Computed values

Within r2SCAN ΔSCF on r2SCAN+rVV10 geometries, a surface Hf atom (bonded to 6 O, and to I of the adsorbate; 1.6 Å below the adsorbate-free surface's top heavy atom) beside intact adsorbed EtI on hydroxylated monoclinic HfO2(-111), with 2.3 terminal OH and 2.3 bridging OH per nm² (coverage 0.76 per nm²) (remark: its lab check passed, but had no case like this; less sure for a transition metal in a compound) is found to have a Hf 4f7/2 BE shift from the substrate signal of 0.22 eV, a Hf 4f7/2 initial-state shift vs. the substrate line of 0.20 eV and a relaxation contribution to the Hf 4f7/2 chemical shift with respect to the substrate peak of 0.02 eV.